First-principles data

We ran DD-RSH-CAM on the point defect Sc_{Al} in ordered In0.75Al0.25As (space group P-43m) (an ordered alloy) and found that its distance from the Sc atom to its nearest neighbour, As (charge 0) is 2.62 Å and its displacement of the Sc atom from the lattice site (charge 0) is 0.01 Å.